Computed values

Calculations on Na2YLaO4 in P2/m with GGA-PBEsol yield a transverse speed of sound in a polycrystal of 3.062 km/s and an elastic Debye temperature of 412.9 K. With optPBE-vdW, we obtain for InAlPSb in P2221 a transverse speed of sound in a polycrystal of 2.554 km/s and an elastic Debye temperature of 277.9 K. With r2SCAN meta-GGA, we obtain for Li2CdSiS2Se2 in C2 a transverse speed of sound in a polycrystal of 2.313 km/s and an elastic Debye temperature of 274.3 K. With r2SCAN meta-GGA, we obtain for monoclinic ordered CaSn2Se1.5S1.5 in P2/m a transverse speed of sound in a polycrystal of 2.595 km/s and an elastic Debye temperature of 290.1 K. Calculations on tetragonal Zr2TiAg3 in P4/mmm with GGA-PBEsol yield a transverse speed of sound in a polycrystal of 2.161 km/s and an elastic Debye temperature of 275.5 K. Calculations on tetragonal Ti3W2Rh in I4/mmm (I4/mmm-ordered, unlike-pair fraction 67%) with PET-MAD-S 1.6 (machine-learned potential) yield a transverse speed of sound in a polycrystal of 2.225 km/s and an elastic Debye temperature of 299.3 K. Calculations on orthorhombic CsRbAgBi in Amm2 with HSE06 hybrid DFT yield a transverse speed of sound in a polycrystal of 1.035 km/s and an elastic Debye temperature of 98.30 K. Calculations on tetragonal Fe3Co4Si in I4_1/amd with MACE-MPA-0 (machine-learned potential) yield a transverse speed of sound in a polycrystal of 3.574 km/s and an elastic Debye temperature of 529.1 K. With r2SCAN meta-GGA, we obtain for tetragonal Ni5Mn2Sb in I4/mmm a transverse speed of sound in a polycrystal of 3.045 km/s and an elastic Debye temperature of 439.1 K. With PET-OMAD-S (machine-learned potential), we obtain for monoclinic ordered Hg0.5Cd0.5S0.5Te0.25Se0.25 in Cm (Cm ordering) a transverse speed of sound in a polycrystal of 1.454 km/s and an elastic Debye temperature of 160.7 K. With r2SCAN meta-GGA, we obtain for tetragonal Fe2VCSn in P4/mmm (remark: not the ground state) a transverse speed of sound in a polycrystal of 3.285 km/s and an elastic Debye temperature of 469.3 K. Calculations on RuCo6Ni in P4/mmm with GGA-PBEsol yield a transverse speed of sound in a polycrystal of 3.692 km/s and an elastic Debye temperature of 555.3 K.